Calculated properties

## GaAs, C at the As position next to an As vacancy, net spin 0 μB at charge +2 and 1 μB at charge +1
DD-r²SCAN results
remark: one charge is never the lowest (negative U); such values missed their lab check
vertical emission energy if radiative (electron capture at charge +2): 0.58 eV
vertical photoionization energy (hole release from charge +2): 0.77 eV

## monoclinic Ga₂O₃, Ca at the Ga position next to an O vacancy, on the O site with 3 Ga neighbours at a mean 1.91 Å and the Ga site with 6 O neighbours at a mean 2.00 Å, net spin 1 μB at charge 0 and 0 μB at charge -1, in a metastable form at charge -1
DFT-r2SCAN results
remark: one charge is never the lowest (negative U); the host also self-traps holes; such energies were too low in their lab check
vertical emission energy if radiative (hole capture at charge -1): 1.01 eV

## c-In₂O₃, Hg at the In position, on the In site with 6 O neighbours at a mean 2.19 Å, net spin 0 μB at charge +1 and 1 μB at charge 0
DD-r²SCAN results
remark: a lower electronic state was found; the host also self-traps holes; such values missed their lab check
vertical emission energy if radiative (hole capture at charge 0): 0.34 eV
vertical photoionization energy (hole release from charge +1): 2.32 eV

## cubic Y2O3 (Ia-3), Sn on Y's site, on the Y site with 6 O neighbours at a mean 2.28 Å, net spin 1 μB at charge 0 and 0 μB at charge -1
HISS results
remark: one charge is never the lowest (negative U); the host also self-traps holes; such values missed their lab check
vertical emission energy if radiative (hole capture at charge -1): 2.65 eV
vertical photoionization energy (hole release from charge 0): 5.69 eV

## monoclinic HfO₂ (P2₁/c), Ti at the Hf position next to N at an interstitial site, net spin 1 μB at charge 0 and 0 μB at charge -1
DFT-HSE06 results
remark: one charge is never the lowest (negative U); the host also self-traps holes; such energies were too low in their lab check
vertical emission energy if radiative (hole capture at charge -1): 1.08 eV
vertical photoionization energy (hole release from charge 0): 4.12 eV

## monoclinic ZnGaInO₄ (P2/m), Mg at the Zn position next to an In vacancy, with its cations ordered, on the In site with 6 O neighbours at a mean 2.19 Å, net spin 1 μB at charge 0 and 2 μB at charge -1, in a metastable form at charge 0
DFT-HSE06 results
remark: the same atoms are lower as another defect; may be a broken-symmetry spin state; the pair isn't bound at some charges; depends on the cell's size; such energies were too low in their lab check
vertical emission energy if radiative (electron capture at charge 0): 2.05 eV
vertical photoionization energy (hole release from charge 0): 0.97 eV

## HfZrO4 (Pc), Ga on Hf's site next to a vacancy of O, on the O site with 2 Hf + 1 Zr neighbours at a mean 2.11 Å, net spin 0 μB at charge -1 and 1 μB at charge -2
DFT-HSE06 results
remark: the host also self-traps holes; such energies were too low in their lab check
vertical emission energy if radiative (hole capture at charge -2): 4.22 eV